Calculated properties

Calculations on a 2D sheet of MoReS<sub>2</sub>Te<sub>2</sub> (uniaxial Δa/a<sub>0</sub> = -1.2%, with a the shortest lattice vector) with GGA-PBEsol yield a density of states within about 0.2 eV of the Fermi level of 0.451 states/eV per atom, an energy relative to the unstrained cell of 1.553 meV/atom and a uniaxial stress, positive in tension of -1.329 N/m.
Calculations on HfZrNi<sub>2</sub>Si<sub>4</sub> in Pm with GGA-PBE yield a density of states within about 0.2 eV of the Fermi level of 0.279 states/eV per atom.